BeHgGe2As4 in No. 121 by r2SCAN meta-GGA -> bulk modulus B_0 68 GPa
ThSb in Fm-3m by r²SCAN+rVV10 -> G 35 GPa, E 92 GPa